Computed values

thermal ALD of molybdenum films on Mo(321) from Mo(CO)6, with NH3 as the second reactant, doses: 10 Pa for 2 s then 100 Pa for 10 s, with 5 s purges / a mean-field microkinetic model on r2SCAN+rVV10//rev-vdW-DF2 (worse than guessing on published processes) (remark: this model missed its lab check; every site acts as a step edge in the model; the model has no sink for the precursor's carbon, so any that stays limits growth; saturation is unsure, as dense layers rebuild the surface; no growth of Mo, with solid C favoured; that may be false, as this functional puts deposition too far uphill; not yet steady) / net Mo growth per cycle (100 °C) 0.014 atoms/nm²
thermal ALD of MoSi2 on Si-terminated tetragonal MoSi2(112) from MoF6, then Si2Cl6, then H2, doses: 10 Pa for 2 s then 100 Pa for 10 s then 100 Pa for 10 s, with 5 s purges / a mean-field microkinetic model on rev-vdW-DF2 (worse than guessing on published processes) (remark: this model missed its lab check; saturation is unsure, as dense layers rebuild the surface; no growth of MoSi2; that may be false, as this functional puts deposition too far uphill) / net Mo growth per cycle (400 °C) 0.0081 atoms/nm² / net Si growth per cycle (400 °C) 0.00 atoms/nm²
thermal ALD cycle MoO2Br2 → purge → SiHCl3 → purge → H2 → purge for Mo3Si on the Si-terminated (110) surface of Mo3Si, doses: 10 Pa for 2 s then 100 Pa for 10 s then 100 Pa for 10 s, with 5 s purges / a mean-field microkinetic model on rev-vdW-DF2 (worse than guessing on published processes) (remark: this model missed its lab check; some by-products' volatility is assumed; saturation is unsure, as dense layers rebuild the surface; by-products leave only because the model's crowding weakens their binding; self-limited growth, off the film's composition, with solid SiO2 favoured; the amount may depend on the film's assumed reach; the cycles swing, perhaps falsely, and their mean is taken) / net Mo growth per cycle (400 °C) 3.4 atoms/nm² / net Si growth per cycle (400 °C) 5.8 atoms/nm²